According to RPBE//rev-vdW-DF2, SiH3I* → SiH3* + I* on Si-terminated C54-TiSi2(111) (15.4 preadsorbed Si/nm²) (supercell area of 1.36 nm²) (remark: the surface itself rearranges; the layer is metastable; the reactant is unbound in this method, so this means little) has a forward barrier Ea,fwd, referenced to the adsorbed reactant of 0.44 eV. At the RPBE//rev-vdW-DF2 level, the reaction Ru(EtCp)2* → Ru(cyclo[C(CHCH3)CHCHCHCH])(EtCp)* + H* on Ru(0001) precovered with 5.0 O per nm² (1.59 nm² cell) (remark: the barrier may be too high, as the path starts above the reactants' lowest state; the reactant is unbound in this method, so this means little) shows a forward barrier Ea,fwd, referenced to the adsorbed reactant of 0.89 eV. According to optB88-vdW//rev-vdW-DF2, H transfer to the surface, AlH3(N(CH3)3)* → AlH2(N(CH3)3)* + H*, on Al/Ir-terminated IrAl(110) (remark: the same calculation in rev-vdW-DF2 missed its lab check; it probably has a faster way to split) has a forward barrier Ea,fwd, referenced to the adsorbed reactant of 0.18 eV and an ETS relative to the gas-phase reactant of -3.31 eV. At the r2SCAN+rVV10//rev-vdW-DF2 level, the reaction Rh(acac)3* → Rh(CH3C(O)CHC(CH2)O)(acac)2* + H* on Rh(111) precovered with 7.6 H per nm² (1.57 nm² cell, acac: acetylacetonate) (remark: the same calculation in rev-vdW-DF2 missed its lab check on clean surfaces' barriers; the slab's lower magnetic state isn't used) shows a forward barrier Ea,fwd, referenced to the adsorbed reactant of 0.56 eV and a transition-state destabilisation relative to the clean surface, both energies referenced to the gas (positive = less stable) of 0.43 eV.